Simulation summary

Compound  Symmetry  Theory  Compression modulus [GPa]
Ba₄CaSb₃O₁₂  Im-3m  r2SCAN  132
MnAlGe  Cm  r2SCAN  82
Mg₆AgIn  P-6m2  r2SCAN  48
C₁₂H₂₂Br₂MgN₁₀O₆  P-1  r2SCAN+rVV10  17